Calculations on In4Ag2Au3 (11-20) (P3m1) (t_film = 9.0 Å) with HSEsol yield a calculated band gap of 0.00 eV.